Relaxed structures from a DFT study of Sc on Ce's site next to a vacancy of O in CeO2 (Fm-3m)

They can include metastable forms, forms that only their symmetry keeps from distorting, and reference structures, such as a clean host or a free molecule. Many lattices were held, and may come from another functional. Learned potentials proposed many of the starting structures, and made any amorphous part.

A supercell with the defect (39 Ce, 79 O and 1 Sc atoms, charge +1), relaxed in r2SCAN:
119
Lattice="8.1564 -5.4376 -8.1564 -5.4376 -8.1564 -8.1564 -8.1564 8.1564 -5.4376" pbc="T T T"
Sc -5.308 -5.564 -21.617
O -4.081 -6.794 -20.393
O -6.797 -4.083 -17.802
O -4.072 -6.797 -17.67
O -1.347 -6.796 -17.67
O -4.085 -4.08 -17.675
O -1.372 -9.5 -17.645
Ce -2.735 -8.142 -16.306
Ce -5.431 -5.432 -16.316
Ce -8.174 -2.719 -16.325
Ce -2.724 -2.702 -16.331
Ce -0.056 -10.817 -16.216
O 1.398 -12.266 -15.265
O -4.089 -6.795 -14.958
O -1.363 -6.77 -14.951
O 1.355 -6.793 -14.964
O -6.798 -4.081 -15.016
O -4.073 -4.076 -14.965
O -1.35 -4.028 -14.961
O -9.521 -1.357 -14.95
O -4.074 -1.355 -14.975
O -1.359 -1.244 -14.95
O -1.383 -9.493 -14.919
O 1.337 -9.503 -14.929
O -6.802 -1.362 -14.949
Ce 2.722 -10.918 -13.652
Ce -0.017 -8.138 -13.562
Ce -2.695 -5.42 -13.612
Ce -5.424 -2.692 -13.621
Ce 0.017 -2.702 -13.591
Ce -8.166 -0.005 -13.586
Ce -2.684 0.06 -13.59
O 4.061 -9.538 -12.274
O -4.052 -6.773 -12.25
O 4.058 -6.831 -12.256
O -6.766 -4.06 -12.281
O -4.046 -4.044 -12.257
O -4.055 -1.325 -12.25
O -4.044 1.385 -12.263
O -1.4 -9.512 -12.213
O 1.333 -9.525 -12.226
O -1.354 -6.787 -12.22
O 1.354 -6.795 -12.237
O -1.345 -4.067 -12.242
O 1.356 -4.071 -12.23
O -9.504 -1.381 -12.227
O -6.793 -1.351 -12.231
O 1.389 -1.364 -12.22
O -1.339 -1.344 -12.241
O -12.223 1.3 -12.237
O -9.501 1.353 -12.238
O -6.767 1.365 -12.241
O -1.303 1.366 -12.21
Ce 2.69 -8.186 -10.89
Ce 5.374 -5.534 -10.934
Ce -5.338 -5.377 -10.937
Ce -0.005 -5.431 -10.878
Ce -8.152 -2.737 -10.878
Ce -2.685 -2.691 -10.882
Ce 2.743 -2.719 -10.873
Ce -10.874 -0.004 -10.878
Ce -5.425 -0.009 -10.883
Ce 0.012 0.009 -10.872
Ce -8.161 2.718 -10.871
Ce -2.69 2.708 -10.918
Ce -2.776 -8.162 -10.834
O -4.066 1.36 -9.551
O -4.391 -6.83 -9.481
O -1.487 -6.8 -9.51
O 1.297 -6.796 -9.512
O 4.036 -6.816 -9.539
O 6.817 -6.513 -9.469
O -6.786 -4.284 -9.521
O -4.029 -4.068 -9.542
O -1.305 -4.08 -9.517
O 1.464 -4.082 -9.512
O 4.301 -4.079 -9.514
O -6.789 -1.448 -9.52
O -4.082 -1.358 -9.518
O -1.362 -1.356 -9.517
O 1.358 -1.367 -9.498
O -6.793 1.327 -9.52
O -9.515 1.363 -9.519
O -1.357 1.365 -9.468
O -9.52 4.078 -9.511
O -6.803 4.083 -9.503
O -4.077 4.078 -9.501
Ce -2.763 -5.474 -8.153
Ce 2.723 -5.443 -8.151
Ce -5.436 -2.733 -8.161
Ce -8.157 0 -8.163
Ce -2.722 -0.003 -8.155
Ce -5.43 2.717 -8.163
Ce 0.004 -2.721 -8.149
Ce -8.157 5.485 -8.115
O -4.104 -4.117 -6.831
O -1.386 -4.094 -6.801
O 1.345 -4.08 -6.795
O 4.06 -4.057 -6.766
O -4.086 -1.389 -6.814
O -1.358 -1.36 -6.799
O 1.345 -1.356 -6.762
O -6.792 1.364 -6.799
O -4.072 1.352 -6.818
O -6.799 4.085 -6.794
O -4.073 4.067 -6.776
O -1.36 1.357 -6.696
O -6.802 6.799 -6.736
Ce -2.721 -2.749 -5.456
Ce -5.455 -0.003 -5.459
Ce 2.697 -2.721 -5.405
Ce -0.005 -0.001 -5.421
Ce -2.719 2.722 -5.427
Ce -5.443 5.445 -5.435
O -1.386 -1.382 -4.089
O -4.093 1.332 -4.106
O -4.049 4.055 -4.052
O 1.323 -1.341 -4.035
O -1.359 1.359 -3.852
